Crystal	Case	Functional	Entropy of reaction at 298 K and 1 bar [J/(mol K)]	ZPE correction to ΔH_rxn [kJ mol⁻¹]
the gas-phase protolysis Si(NH2)3(OCH3) + NH3 → Si(NH2)4 + CH3OH	-	ωB97X-D3(BJ)	-10.9	3.7
the gas-phase protolysis SiCl(CH3)2(OH) + H2O → SiCl(CH3)(OH)2 + CH4	-	ωB97X-D3(BJ)	-9.9	2.1
gas-phase silylation Cu(P(CH3)3)(acac) + Si2H6 → Cu(P(CH3)3)(SiH3) + SiH3OC(CH3)(CHC(CH3)(O))	acac: acetylacetonate	ωB97X-D3(BJ)	12.2	3.9